Calculated properties

| Crystal | Space group | Functional | Result |
|---|---|---|---|
| TaCaBa₂O₆ | #12 | r²SCAN | magnitude of CQ(Ca) 0.394 MHz; highest NQR transition frequency for Ca 0.083 MHz; principal EFG component Vzz at the Ta site -1.37 ×10²¹ V/m²; quadrupole asymmetry parameter for tantalum 0.40; magnitude of CQ(Ta) 105 MHz; highest NQR transition frequency for Ta 22.1 MHz |
| AlIr₄Ca₂Ge₃ | #115 | r²SCAN | average volume per atom 17.9 Å³ per atom |
| GaRh₂CaGe | #107 | r²SCAN | E_form -0.83 eV per atom |
| CuSc₃N | #74 | r²SCAN | unscreened plasma frequency 2.47 eV; RMS Fermi velocity 2.30 ×10⁵ m/s; product of electrical resistivity ρ and carrier mean free path λ 21.4 ×10⁻¹⁶ Ω m²; lowest Drude plasma frequency 2.26 eV; maximum plasma energy ħω_p 2.71 eV; product of bulk resistivity and mean free path (ρ0λ) along the optimal axis 15.5 ×10⁻¹⁶ Ω m² |
| RhLuO₃ perovskite | - | r²SCAN shifted to the HSE06 gap | na(589 nm) 2.85; refractive index for 589 nm light polarised parallel to the b-axis 2.68; refractive index along the c axis at 589 nm 2.77 |
| Pt₂ThB₂C | #139 | r²SCAN | interband ε2 averaged over 800–2500 nm 19 |
| AlCm₃S₆ | #36 | r²SCAN | effective electron mass in the a direction 0.76 m₀; effective electron mass in the c direction 11 m₀; electron effective mass along b 19 m₀ |
| NiZnSi | Pnma | r²SCAN | electron occupation of the 3d subshell per nickel atom 9.0; band center ε_3d − EF of occupied Ni states -2.76 eV; electron occupation of the 3d subshell per zinc atom 10; band center ε_3d − EF of occupied Zn states -7.88 eV; electron occupation of the 3p subshell per silicon atom 3.4; band center ε_3p − EF of occupied Si states -4.79 eV |